{"compound": "monoclinic Cu₁₀Hg₃Zn₂Ge₅S₂₀", "space_group": "C2, #5", "method": "r2SCAN meta-GGA", "shear modulus [GPa]": 32, "Young's modulus of elasticity [GPa]": 85}
{"compound": "brownmillerite Ba₂In₂O₅", "method": "a fit to the RPA's screening (on r²SCAN's bands)", "screening wave vector [Å⁻¹]": 1.34}